Within PBEsol, the solute Ag on the (111) surface of cubic rhodium (#225) (unreconstructed, with the B step (close-packed, with a triangular microfacet), on the vicinal (332) surface with terraces 12.3 Å wide, one Ag per 8.0 Å of step, with Ag in place of a step-edge Rh atom) is found to have a height relative to the unrelaxed step edge of 0.14 Å, a signed horizontal distance from the ideal, unrelaxed step edge (downhill positive) of 0.06 Å and a minimum Ag-Rh distance of 2.74 Å.
Within PBEsol, the solute W on the (111) surface of cubic iridium (#225) (unreconstructed, with the B step (close-packed, with a triangular microfacet), on the vicinal (332) surface with terraces 12.5 Å wide, one W per 8.1 Å of step, with W in place of a top-layer Ir atom at the step's foot) is found to have a height relative to the unrelaxed step edge of -2.11 Å, a signed horizontal distance from the ideal, unrelaxed step edge (downhill positive) of 0.83 Å and a minimum W-Ir distance of 2.61 Å.